Calculated properties

| Compound | Symmetry | Theory | Result |
|---|---|---|---|
| Sc3TaFe8 | R3m | r²SCAN | nearest neighbours (Fe–Fe) 2.45 Å; nearest neighbours (Sc–Fe) 2.87 Å; nearest neighbours (Ta–Fe) 2.87 Å |
| monoclinic AgPd<sub>8</sub>Se<sub>2</sub> | No. 8 | r²SCAN | nearest neighbours (Pd–Se) 2.49 Å; nearest neighbours (Pd–Ag) 2.73 Å |
| Na3Ca2TaO6 | C2/m | r²SCAN | nearest neighbours (Ta–O) 2.01 Å; nearest neighbours (Ca–O) 2.32 Å; nearest neighbours (Na–O) 2.37 Å |
| triclinic SrV<sub>3</sub>B<sub>4</sub>O<sub>12</sub> | No. 1 | r2SCAN+U | nearest neighbours (B–O) 1.34 Å; nearest neighbours (V–O) 1.87 Å; nearest neighbours (Sr–O) 2.48 Å |
| orthorhombic CuMgAs<sub>2</sub> | No. 69 | r²SCAN | nearest neighbours (As–As) 2.42 Å; nearest neighbours (Cu–As) 2.51 Å; nearest neighbours (Mg–As) 2.74 Å |
| orthorhombic OsSrO<sub>3</sub> | No. 62 | r²SCAN | nearest neighbours (Os–O) 2.01 Å; nearest neighbours (Sr–O) 2.49 Å |
| tetragonal Al<sub>2</sub>PdHf<sub>2</sub> | No. 127 | r²SCAN | nearest neighbours (Pd–Al) 2.48 Å; nearest neighbours (Hf–Al) 2.78 Å |
| tetragonal InAu<sub>5</sub>Ca<sub>4</sub> | No. 123 | r²SCAN | nearest neighbours (Au–In) 3.01 Å; nearest neighbours (Ca–Au) 3.09 Å |
| hexagonal Pt<sub>2</sub>Ni<sub>3</sub>Y | No. 191 | r²SCAN | nearest neighbours (Ni–Ni) 2.52 Å; nearest neighbours (Ni–Pt) 2.55 Å; nearest neighbours (Y–Pt) 2.91 Å |
| monoclinic NpSm<sub>2</sub>K<sub>2</sub>Se<sub>6</sub> | No. 12 | r2SCAN+rVV10 | nearest neighbours (Np–Se) 2.83 Å; nearest neighbours (Sm–Se) 2.92 Å; nearest neighbours (K–Se) 3.30 Å |
| Rb2Sc2Sb2O | I4/mmm | r2SCAN+rVV10 | nearest neighbours (Sc–O) 2.25 Å; nearest neighbours (Sc–Sb) 3.00 Å; nearest neighbours (Rb–O) 3.43 Å |
| monoclinic MoPb<sub>2</sub>RbF<sub>8</sub> | No. 10 | r2SCAN+U | nearest neighbours (Mo–F) 2.07 Å; nearest neighbours (Pb–F) 2.41 Å; nearest neighbours (Rb–F) 2.71 Å |
| tetragonal Ca<sub>3</sub>Sr<sub>4</sub> | No. 139 | r²SCAN | nearest neighbours (Ca–Ca) 3.86 Å; nearest neighbours (Sr–Ca) 4.00 Å |
| hexagonal Ru<sub>3</sub>Ta | No. 187 | r²SCAN | nearest neighbours (Ru–Ru) 2.62 Å; nearest neighbours (Ta–Ta) 2.75 Å |
| Y3Co2In | P4/mmm | r²SCAN | nearest neighbours (Y–Co) 2.92 Å; nearest neighbours (Y–In) 3.27 Å |
| tetragonal AuRh<sub>4</sub>Sc<sub>5</sub> | No. 123 | r²SCAN | nearest neighbours (Sc–Rh) 2.78 Å; nearest neighbours (Sc–Au) 2.93 Å |